{"compound": "In-Zn-O in the amorphous phase (In:Zn at. ratio 5:1)", "system": "O atom (bonded to 2 In and 2 Zn; to 1 In and 2 Zn without the defect; 3.58 Å from the defect) at interstitial H (charge -1; as H on metal; nearest metals In at 1.9 Å, In at 1.9 Å, In at 3.2 Å, In at 3.2 Å and In at 3.5 Å)", "method": "r²SCAN", "remark": "not checked against measurements; a learned potential made the glass; usually not the lowest form at this charge; includes a lasting rearrangement of the glass; without the cell's charged background, about 0.2 eV higher per unit of positive charge; with the core hole its sign may differ", "initial-state O 1s core-level shift (CLS) from the mean O binding energy in the defect-free film [eV]": 0.07, "initial-state O 1s core-level binding energy shift relative to the same atom in the defect-free structure [eV]": 0.31}